First-principles data

Task: estimate the optPBE-vdW result for intermetallic Fe2AgGa3 in P4/mmm, tetragonal.
Answer: formation energy 0.0 eV per atom